At the PBEsol level, a single Ta adatom on V(110) shows a nearest-neighbor V distance at the saddle point of the minimum-barrier hop of 2.33 Å, a height above the topmost atom of the clean surface at the saddle point of the lowest-barrier hop of 1.76 Å, an atoms-in-molecules (AIM) charge at the saddle point of the minimum-barrier hop of -0.17 e and an adatom spin moment magnitude (Hirshfeld) at the lowest-barrier hopping saddle point of 0.00 μ_B.